Computed values

Formula	Space group	System	experimental value	Theory	Remark	Workfunction [eV]
hexagonal CoFe intermetallic	P-6m2, No. 187	(11-20) facet, 5.0 Å thin film	-	DFT-PBE	not the ground state	4.19
orthorhombic ZrSi₂ (zirconium silicide)	Fddd, No. 70	(110) facet, 4.4 Å thin film	ZrSi2 (Cmcm): work function = 4.1 eV	DFT-PBE	-	3.56
hexagonal Cu₃Sn intermetallic	P6₃/mmc, No. 194	(0001) facet, 4.2 Å thin film	-	DFT-PBE	-	4.45
RuC2	Pmmn	(100) surface, 5.1 Å film	-	optB88-vdW	doubtful: the cells may differ in a second way, such as a distortion that only some of them made, so their differences needn't come from the stated change	4.84
orthorhombic NbMoSe₄ (niobium molybdenum selenide)	Pmmn, No. 59	sheet, 1 ML	-	PBE+D3(BJ)	-	5.46
MgNiO2	R-3m	(11-20) surface, 8.9 Å film	-	DFT-PBEsol	-	4.00
IrRh5	-	(100) film, about 13 Å thick ({111} on the underlying cubic axes), with Cu for the outermost Rh	-	DFT (r2SCAN)	-	4.78
HfMoCN	P3m1	(11-20) surface, 7.4 Å film	-	DFT-PBEsol	-	4.07
hexagonal ScZn₃ intermetallic	P6₃/mmc, No. 194	(0001) facet, 8.6 Å thin film	-	DFT-PBE	-	3.91
orthorhombic AuAg₃ intermetallic	Pmmn, No. 59	(001) facet, 10.0 Å thin film	-	DFT-PBE	-	4.59
CoGa intermetallic	-	(110) film, approximately 12 Å thick, with Ti on the outermost Ga sites	-	DFT-PBE	-	4.63
TiAlAs	Fdd2	(010) surface, 6.7 Å film	-	r²SCAN+rVV10	-	3.99
Bi1 Sb1 Se2 Te1	-	P_Te in a sheet, on 1 of 7 sublattice sites	-	DFT (LDA)	-	5.67
tetragonal LaNiSi (lanthanum nickel silicide)	I4₁md, No. 109	(110) facet, 4.4 Å thin film	-	DFT (r2SCAN)	-	2.92
VSi₂ (vanadium silicide)	-	(0001) film, approximately 10 Å thick, with Nb on the outermost V sites	-	DFT-PBEsol	doubtful	3.83
(10-11)-oriented hcp Fe surface	P6₃/mmc, No. 194	5.6 Å thin film	Fe (Im-3m): work function = 4.4 eV (photoelectric)	DFT-PBE	doubtful	5.02